Calculated properties

With PBE0, we obtain for rhodochrosite (MnCO3) (space group R-3c) a theoretical smallest valence-to-conduction band gap at the same k-point of 6.245 eV and a largest on-site spin moment of 4.601 μ_B. Experimentally, it has an ordered moment of 5 μB (calcite, for Mn).
Calculations on SnGeSiO6 (space group P2) with DFT-r2SCAN (remark: doubtful) yield a hole effective mass (harmonic mean over directions) of 2.753 m_0.